Computed values

We ran DFT (r2SCAN) on a Ga atom (bonded to 4 O; 3.48 Å from the defect) at interstitial H (charge +1; as a hydroxyl; nearest metals Zn at 2.3 Å, Ga at 2.4 Å, In at 2.5 Å, In at 2.8 Å and Zn at 3.0 Å) in a-InGaZnO4 (cooling rate 3 K/ps) (remark: not checked against measurements; a learned potential made the glass; includes a lasting rearrangement of the glass; without the cell's charged background, about 0.2 eV higher per unit of positive charge; with the core hole its sign may differ) and found that its initial-state Ga 1s core-level binding energy shift relative to the Ga average in the defect-free film is -0.39 eV and its Ga 1s binding energy shift in the initial-state approximation, relative to the same atom without the defect is -0.03 eV.

We ran DFT (r2SCAN) on cubic elemental silicon (Si) in Fd-3m (relaxed (111)[11-2] shear, constant hydrostatic P = 8 GPa, stress and strain measured from the pressurized state) and found that its d_min(Si–Si) at peak stress (neighbor pairs of the unstrained lattice) is 2.29 angstrom and its max. Si-Si interatomic distance at max. stress (zero-strain neighbor list) is 2.34 angstrom.

We ran optB88-vdW//r2SCAN+rVV10 on the reaction OH* + PhCOOH → C7H5O2* + H2O (PhCOOH = benzoic acid) on a-SiO2 with a surface OH coverage of 4.1 per nm² (lateral cell area: 1.45 nm²) (remark: r2SCAN+rVV10 missed its lab check on barriers; an unconfirmed saddle; one patch of a glass that a learned potential made; the slab has a lower form) and found that its activation energy Ea referenced to the adsorbed state is 1.20 eV and its ETS − E(separated reactants) is -0.43 eV.

We ran r2SCAN ΔSCF on r2SCAN+rVV10 geometries on a C atom (in CH3S; bonded to 3 H and S) of reacted MeSH (split into CH3S (on Mo) and H (on Mo)) on clean Mo(110) surface (coverage 0.89 × 10¹⁴ cm⁻²) (remark: not checked against measurements; other products may be lower) and found that its core-level C 1s binding-energy shift (relative to C bonded to 3 H and S in gaseous MeSH, after adding the adsorbate-free surface's work function) is -2.06 eV, its initial-state part of the C 1s shift (relative to C bonded to 3 H and S in gaseous MeSH, after adding the adsorbate-free surface's work function) is 1.01 eV and its final-state (screening) part of the C 1s shift (relative to C bonded to 3 H and S in gaseous MeSH, after adding the adsorbate-free surface's work function) is -3.07 eV.

When the reaction Si-CH3 + H2 → Si-H + CH4 of one molecule with one Si-CH3 bond in organosilicate glass (SiCOH) with one methyl group to each Si (modelled as Si22C22O33H66) (at one 1.84 Å bond picked as typical, with the attacked Si bonded to 3 O and 1 C, and the leaving C to 3 H and 1 Si at angles of 110°, 111° and 113° to the bond) is calculated with r2SCAN on r2SCAN+rVV10 geometries (remark: the same calculation in r2SCAN+rVV10 missed its lab check on reaction energies; the glass is a bond-switching model), the ΔEr (free gas + empty glass → reacted glass + free gaseous byproduct, < 0 if favorable) is -0.15 eV.

When the H3O⁺-assisted cleavage of the Si–N bond of Si(NH2)2(OH)-NHSiH3 (a Si3N4 model cluster) by HF in water (3 more waters included explicitly, 1 mol dm⁻³ etchant with its components already associated, proceeds associatively) is calculated with PBE0-D3(BJ)/SMD//B3LYP-D4 (remark: this method missed its lab check; in ωB97M-V/SMD it lies below a neighboring minimum, so is no barrier from that side), the Gibbs free energy of TS2 (2 H transfers) relative to the separated reactants at 25 °C is -57.8 kJ/mol.

When the band of the bend of NH bonded to two Si (the highest in wavenumber of 4 such; one mode per cell) at the reacting site after the step N-H* + Si(nPr)Cl3 → N-Si(nPr)Cl2* + HCl on β-phase Si3N4 (0001) surface with areal densities of 6.0 NH2/nm² and 6.0 NH/nm² (lateral cell size 1.5 nm²) is calculated with r2SCAN+rVV10 (remark: such values missed their lab check in r2SCAN+rVV10; the product may have lower forms), the harmonic frequency ω is 1297 1/cm.

We ran r2SCAN on r2SCAN+rVV10 geometries on a Sn atom (in C8H25N4Sn; bonded to 4 N, and to 2 O of the surface) of reacted Sn(NMe2)4 (turned into C8H25N4Sn (with H from the slab, on Hf and O)) on OH-terminated m-HfO2(-111) (terminal OH: 2.3 nm⁻², bridging OH: 2.3 nm⁻²) (coverage 0.76 × 10¹⁴ cm⁻²) (remark: other products may be lower) and found that its Bader atomic charge q(Sn) in the electronic ground state is 2.23 e, its Bader charge of Sn with the core hole (hole charge included) is 2.40 e and its Bader electrons gained by the adsorbate upon core-hole creation (overestimates the charge transfer) is 0.26.